Simulation summary

Ta<sub>2</sub>BN (Cmcm) | DFT (r2SCAN) | D<sub>calc</sub>: 14.73 g cm⁻³ | E<sub>hull</sub> (compound itself excluded from the hull): 101 meV per atom | cohesive energy per atom: 7.74 eV per atom | DOS at the Fermi level: 0.23 per eV per atom
BaZn(BO<sub>3</sub>)F (P-6) | DFT (r2SCAN) | D<sub>calc</sub>: 4.89 g cm⁻³ | E<sub>hull</sub> (compound itself excluded from the hull): 8 meV per atom | cohesive energy per atom: 5.54 eV per atom
Ti3Ta2V4WO20 (Cm) | r2SCAN+U | D<sub>calc</sub>: 5.41 g cm⁻³ | E<sub>hull</sub> (compound itself excluded from the hull): 24 meV per atom
KNbS2 (P21/m) | DFT (r2SCAN) | D<sub>calc</sub>: 3.94 g cm⁻³ | E<sub>hull</sub> (compound itself excluded from the hull): 56 meV per atom | cohesive energy per atom: 4.64 eV per atom | DOS at the Fermi level: 0.19 per eV per atom
MgV<sub>2</sub>Co<sub>3</sub>Sb<sub>3</sub> (Imm2) | DFT (r2SCAN) | D<sub>calc</sub>: 7.52 g cm⁻³ | E<sub>hull</sub> (compound itself excluded from the hull): -12 meV per atom | cohesive energy per atom: 3.94 eV per atom
ZnFeO<sub>2</sub> (P4<sub>2</sub>/mmc) | r2SCAN+U | D<sub>calc</sub>: 5.28 g cm⁻³ | E<sub>hull</sub> (compound itself excluded from the hull): 51 meV per atom
KY4Bi2Te3 (R-3m) | r2SCAN+rVV10 | D<sub>calc</sub>: 6.17 g cm⁻³ | E<sub>hull</sub> (compound itself excluded from the hull): 9 meV per atom | cohesive energy per atom: 4.53 eV per atom | DOS at the Fermi level: 0.18 per eV per atom
Mg<sub>2</sub>Be<sub>2</sub>TiN<sub>4</sub> (R-3m) | DFT (r2SCAN) | D<sub>calc</sub>: 3.68 g cm⁻³ | E<sub>hull</sub> (compound itself excluded from the hull): 3 meV per atom | cohesive energy per atom: 5.24 eV per atom
Na<sub>2</sub>N<sub>2</sub>O<sub>3</sub> (P-1) | r2SCAN+rVV10 | D<sub>calc</sub>: 2.51 g cm⁻³ | E<sub>hull</sub> (compound itself excluded from the hull): 101 meV per atom | cohesive energy per atom: 3.79 eV per atom
tetra-auricupride (CuAu) | r2SCAN+rVV10 | D<sub>calc</sub>: 15.12 g cm⁻³ | E<sub>hull</sub> (compound itself excluded from the hull): -9 meV per atom | cohesive energy per atom: 4.03 eV per atom | DOS at the Fermi level: 0.28 per eV per atom [experiment: CuAu (tetra-auricupride, P4/mmm): density = 15.03 g/cm³]
ordered PbTe<sub>0.75</sub>S<sub>0.25</sub> (R-3m) | r2SCAN+rVV10 | D<sub>calc</sub>: 8.07 g cm⁻³ | E<sub>hull</sub> (compound itself excluded from the hull): 17 meV per atom | cohesive energy per atom: 3.39 eV per atom
barium metavanadate (C2/m) | r2SCAN+rVV10 | D<sub>calc</sub>: 3.90 g cm⁻³ | E<sub>hull</sub> (compound itself excluded from the hull): 42 meV per atom | cohesive energy per atom: 6.05 eV per atom
WC-type tantalum(IV) carbide (P-6m2) | DFT (r2SCAN) | D<sub>calc</sub>: 13.86 g cm⁻³ | cohesive energy per atom: 8.05 eV per atom | DOS at the Fermi level: 0.379 per eV per atom [experiment: TaC (NaCl-type, Fm-3m): cohesive energy = 8.485 eV per atom; TaC (cubic, Fm-3m): density = 14.5 g/cm³ (293 K)]
rhenium ditelluride (P-1) | vdW-DF-cx | D<sub>calc</sub>: 9.68 g cm⁻³ [experiment: ReTe2 (orthorhombic, Pbca): density = 9.712 g/cm³ (X-ray density)]
Nb<sub>12</sub>RhGe<sub>3</sub> (Fm-3) | DFT (r2SCAN) | D<sub>calc</sub>: 8.76 g cm⁻³ | E<sub>hull</sub> (compound itself excluded from the hull): 45 meV per atom | cohesive energy per atom: 6.22 eV per atom | DOS at the Fermi level: 1.01 per eV per atom
Sr<sub>6</sub>Ca<sub>2</sub>YO<sub>9</sub> (R-3) | r2SCAN+rVV10 | D<sub>calc</sub>: 4.92 g cm⁻³ | E<sub>hull</sub> (compound itself excluded from the hull): 46 meV per atom | cohesive energy per atom: 5.65 eV per atom | DOS at the Fermi level: 0.14 per eV per atom
Be<sub>2</sub>GeCN<sub>4</sub> (I-4) | DFT (r2SCAN) | D<sub>calc</sub>: 4.32 g cm⁻³ | E<sub>hull</sub> (compound itself excluded from the hull): 167 meV per atom | cohesive energy per atom: 5.29 eV per atom
Ti2W (P-3m1) | r2SCAN+rVV10 | D<sub>calc</sub>: 9.55 g cm⁻³ | E<sub>hull</sub> (compound itself excluded from the hull): 51 meV per atom | cohesive energy per atom: 6.06 eV per atom | DOS at the Fermi level: 1.02 per eV per atom
Y11Fe12C18 (I-43m) | DFT (r2SCAN) | D<sub>calc</sub>: 5.93 g cm⁻³ | E<sub>hull</sub> (compound itself excluded from the hull): 37 meV per atom | cohesive energy per atom: 6.10 eV per atom | DOS at the Fermi level: 0.28 per eV per atom
AlHfBO<sub>5</sub> (P-1) | DFT (r2SCAN) | D<sub>calc</sub>: 6.82 g cm⁻³ | cohesive energy per atom: 7.00 eV per atom
TiMn<sub>2</sub>B<sub>4</sub> (Immm) | DFT (r2SCAN) | D<sub>calc</sub>: 5.60 g cm⁻³ | E<sub>hull</sub> (compound itself excluded from the hull): 30 meV per atom | cohesive energy per atom: 5.83 eV per atom | DOS at the Fermi level: 0.26 per eV per atom
TlVCl<sub>6</sub> (C2/c) | r2SCAN+rVV10 | D<sub>calc</sub>: 4.10 g cm⁻³ | E<sub>hull</sub> (compound itself excluded from the hull): 30 meV per atom | cohesive energy per atom: 3.19 eV per atom
ScAsS (P3m1) | DFT (r2SCAN) | D<sub>calc</sub>: 3.97 g cm⁻³ | E<sub>hull</sub> (compound itself excluded from the hull): 101 meV per atom | cohesive energy per atom: 4.76 eV per atom | DOS at the Fermi level: 0.28 per eV per atom
MgTeS<sub>3</sub> (P6<sub>3</sub>) | r2SCAN+rVV10 | D<sub>calc</sub>: 3.42 g cm⁻³ | E<sub>hull</sub> (compound itself excluded from the hull): 94 meV per atom | cohesive energy per atom: 3.30 eV per atom